Within ωB97M-V//ωB97X-D3(BJ), gaseous WF5(NiPr2) (name: (diisopropylamido)pentafluorotungsten) is found to have an anion relaxation energy (E_relaxed − E_neutral geometry) of -0.37 eV.

gaseous Cr(CO)4(NCMe) (name: (acetonitrile)tetracarbonylchromium) was studied in ωB97M-V//ωB97X-D3(BJ), where its E_anion(relaxed) − E_anion(vertical attachment) for an anion that rearranges equals -0.36 eV.

gaseous WCl5(OSiMe3) (name: pentachloro(trimethylsiloxo)tungsten) was studied in ωB97M-V//ωB97X-D3(BJ), where its anion relaxation energy (E_relaxed − E_neutral geometry) equals -0.27 eV.

gaseous V(SiH3)3 (name: tris(silyl)vanadium) was studied in ωB97M-V//ωB97X-D3(BJ), where its E_anion(relaxed) − E_anion(vertical attachment) for an anion that rearranges equals -1.64 eV.